Compound	Space group	Theory	Result
monoclinic Zr4PTe5	C2/m	r²SCAN+rVV10	unscreened Drude ħω_p 2.26 eV; minimum unscreened plasma energy over polarizations 1.05 eV; ħω of the lowest plasmon 18.12 eV; solar absorptance αs (opaque) 55 %; VLT (10 nm film) 34 %; energy width ΔE of the hyperbolic window 0.32 eV
tetragonal Al2CaSe4	I422	r²SCAN+rVV10	electron DOS mass mde 0.75 m_0; effective conduction band density of states (300 K) 1.6e+19 cm^-3; energy separation between the two lowest conduction bands 0.93 eV; hole effective mass 0.86 m_0; hole density-of-states effective mass 2.0 m_0; valence band effective density of states Nv at 300 K 7e+19 cm^-3
tetragonal CrKCl2F	P4/mmm	r²SCAN+U	cell volume per atom 21.0 Å^3/atom
tetragonal Al2Y3	P4/mbm	DFT (r2SCAN)	lightness (L*) 73; CIELAB a* 6; b* 9; C* (CIELAB color) 11